{"compound": "AlO4V", "space_group": "P-1, no. 2", "system": "(01-1) surface", "method": "r2SCAN meta-GGA", "surface energy [J/m2]": 0.60}
{"compound": "CGaMo2 MAX phase", "system": "(10-10) surface", "method": "r2SCAN meta-GGA", "work function [eV]": 4.19}
{"compound": "CuC6O4N6H4", "space_group": "C2/m, no. 12", "system": "(100) surface", "method": "r2SCAN+rVV10", "ionization potential [eV]": 8.01}
{"compound": "Ag3Pt7", "space_group": "Amm2, no. 38", "method": "r2SCAN meta-GGA", "shear modulus [GPa]": 57, "Young's modulus [GPa]": 155}
{"compound": "antifluorite Rb2Se", "space_group": "Fm-3m, no. 225", "method": "HSE06 hybrid DFT", "computed least direct gap [eV]": 3.06}
{"compound": "BeO3Zn2", "space_group": "Imm2, no. 44", "method": "HSE06 hybrid DFT", "computed band gap [eV]": 3.59}
{"compound": "CaNi3AgB", "space_group": "P6/mmm", "method": "r2SCAN+rVV10", "volume [Å³/atom]": 13.4}
{"compound": "Mg4FeO5", "space_group": "C2/m", "method": "r2SCAN+U+rVV10", "computed least direct gap [eV]": 2.36}